Within PBEsol ΔSCF on r2SCAN geometries, a fluorine atom occupying an oxygen lattice site paired with a gallium atom occupying a zirconium lattice site (F_O–Ga_Zr) in monoclinic zirconia (charge 0, on the O site with 3 Zr at 2.05 to 2.16 Å, atom: Zr with 6 O at 2.04 to 2.25 Å and 1 F at 2.19 Å, 2.2 Å from the defect) (remark: such values missed their lab check, which had only other elements) is found to have a Zr 3d core-level binding energy shift from the defect-free crystal of 0.26 eV.
Within LAK ΔSCF on r2SCAN geometries, a Zr atom (bonded to 6 O at 2.08 to 2.25 Å and 1 N at 2.72 Å; 1.9 Å from the defect's centre; 2.7 Å into the amorphous ZrO2 from the electrode's outer plane) at an O vacancy (2.0 Å into the amorphous ZrO2 from the electrode's outer plane) in a stack of TiN(001)–amorphous ZrO₂–TiN(001) junction with O added at an areal density of 5.2 nm⁻² (remark: atoms' shifts narrowly missed their lab check; one small model of the interface; includes a wider rearrangement of the stack; atoms move off their sites; the defect has rebonded away from its first site; a final state screened by an electron from the metal, up to 1 eV under the poorly screened one; without the defect, a final state screened by an electron from the metal, up to 1 eV under the poorly screened one) is found to have a defect-induced shift in the Zr 3d binding energy of the same atom of 0.05 eV.
Zr on In's site next to interstitial O in bixbyite In2O3 (space group Ia-3) (charge -1, on the In site with 6 O at 2.13 to 2.23 Å, atom: Zr with 7 O at 2.02 to 2.37 Å, part of the defect) was studied in r2SCAN ΔSCF (remark: such values missed their lab check, which had only other elements), where its Zr 3d core-level binding energy shift relative to substitutional Zr on the In site in charge state +1 equals -1.10 eV, its initial-state contribution to the Zr 3d core-level shift relative to substitutional Zr on the In site in charge state +1 equals -1.09 eV and its final-state contribution to the Zr 3d core-level shift relative to Zr on the In site in charge state +1 equals -0.01 eV.
A Zr atom (bonded to 6 O at 2.01 to 2.34 Å; 2.2 Å from the defect's centre; 3.1 Å into the amorphous Hf0.5Zr0.5O2 from the SiO2/Hf0.5Zr0.5O2 interface nearest the channel's lower face) at an O vacancy (charge 0; 0.9 Å into the amorphous Hf0.5Zr0.5O2 from the SiO2/Hf0.5Zr0.5O2 interface nearest the channel's lower face) in a stack of Hf₀.₅Zr₀.₅O₂/SiO₂/Si(001) was studied in r2SCAN ΔSCF on HSE06 geometries (remark: atoms' shifts narrowly missed their lab check; one small model of the interface; a final state kept from drawing electrons into an empty level), where its Zr 3d XPS peak shift toward higher binding energy from the average position inside the amorphous Hf₀.₅Zr₀.₅O₂ before the defect is introduced equals -0.10 eV.
Within PBEsol ΔSCF on r2SCAN geometries, a carbon atom occupying an oxygen lattice site paired with an yttrium atom occupying a hafnium lattice site (C_O–Y_Hf) in HZO (HfZrO₄) (space group Pc, monoclinic) (polar orthorhombic phase, Hf and Zr in alternate (001) planes, charge +1, on the O site with 2 Zr at 2.04 to 2.16 Å and 1 Hf at 2.13 Å, atom: Zr with 6 O at 2.03 to 2.28 Å and 1 C at 2.12 Å, 2.1 Å from the defect) (remark: such values missed their lab check, which had only other elements) is found to have a Zr 3d core-level binding energy shift from the defect-free crystal of -0.90 eV.
Within r2SCAN ΔSCF, a titanium atom occupying a hafnium lattice site paired with a zirconium atom occupying a hafnium lattice site (Ti_Hf–Zr_Hf) in monoclinic hafnium oxide (space group P2₁/c, monoclinic) (charge 0, atom: Zr with 7 O at 2.05 to 2.26 Å, part of the defect) (remark: such values missed their lab check, which had only other elements) is found to have a Zr 3d core-level binding energy shift relative to substitutional Zr on the Hf site in charge state 0 of 0.06 eV, an initial-state contribution to the Zr 3d core-level shift relative to substitutional Zr on the Hf site in charge state 0 of 0.09 eV and a final-state contribution to the Zr 3d core-level shift relative to Zr on the Hf site in charge state 0 of -0.03 eV.
A Zr atom (bonded to 1 F at 2.13 Å and 6 O at 2.13 to 2.34 Å; bonded to the added F; 1.6 Å into the orthorhombic Hf0.5Zr0.5O2 from the interface) at an O vacancy with added F (charge 0; spin moment 1 μB; 0.7 Å into the orthorhombic Hf0.5Zr0.5O2 from the interface) in a stack of o-phase Hf₀.₅Zr₀.₅O₂(100) on an amorphous SiO₂ layer was studied in r2SCAN ΔSCF on HSE06 geometries (remark: atoms' shifts narrowly missed their lab check; one small model of the interface; the alloy is an ordered stand-in; the mean of any spin-split line), where its defect-induced shift in the Zr 3d binding energy of the same atom equals -1.22 eV.
Within PBEsol ΔSCF on r2SCAN geometries, a zirconium atom occupying a scandium lattice site paired with an interstitial hydrogen atom (Zr_Sc–Hᵢ) in C-type scandium oxide (charge 0, on the Sc site with 6 O at 2.08 to 2.16 Å, atom: Zr with 1 H at 2.03 Å and 6 O at 2.07 to 2.22 Å, part of the defect) (remark: such values missed their lab check, which had only other elements) is found to have a Zr 3d core-level binding energy shift relative to substitutional Zr on the Sc site in charge state +1 of -0.41 eV.
Within PBEsol ΔSCF on r2SCAN geometries, C on N's site next to Zr on Al's site in wurtzite AlN (space group P63mc) (charge 0, atom: Zr with 1 C at 2.04 Å and 4 N at 2.07 to 2.92 Å, part of the defect) (remark: such values missed their lab check, which had only other elements) is found to have a Zr 3d core-level binding energy shift relative to substitutional Zr on the Al site in charge state +1 of -1.35 eV.
Zr on Y's site next to interstitial O in cubic Y2O3 (space group Ia-3) (charge +1, on the Y site with 6 O at 2.25 to 2.33 Å, atom: Zr with 7 O at 2.12 to 2.22 Å, part of the defect) was studied in r2SCAN ΔSCF (remark: such values missed their lab check, which had only other elements), where its Zr 3d core-level binding energy shift relative to substitutional Zr on the Y site in charge state +1 equals -0.11 eV, its initial-state contribution to the Zr 3d core-level shift relative to substitutional Zr on the Y site in charge state +1 equals -0.11 eV and its final-state contribution to the Zr 3d core-level shift relative to Zr on the Y site in charge state +1 equals 0.00 eV.
A Zr atom (bonded to 6 O at 1.95 to 2.46 Å and 1 H at 1.98 Å; bonded to the added H; 1.4 Å into the amorphous ZrO2 from the interface) at interstitial H (charge -1; 3.1 Å into the amorphous ZrO2 from the interface) in a stack of a-ZrO₂/a-SiO₂ stack was studied in HSE06 ΔSCF (remark: atoms' shifts narrowly missed their lab check; one small model of the interface), where its Zr 3d XPS peak shift toward higher binding energy from the average position inside the amorphous ZrO₂ before the defect is introduced equals -0.35 eV.